First-principles data

The (001) facet of monoclinic RbBiO₂ [C2/c, #15] (7.6 Å thick film) was studied in PBE, where its average nearest-neighbor distance equals 2.288 Å, its z_max − z_min of the slab's atomic positions equals 5.535 Å and its minimum interatomic distance equals 2.013 Å. Within PBE+D3(BJ), an ultrathin sheet of orthorhombic Cu₂WS₂Se₂ [Fmm2, #42] (number of layers: 2) is found to have an average nearest-neighbor distance of 2.298 Å, a distance between the outermost atomic planes of 7.862 Å and an avg. interlayer spacing of 5.123 Å.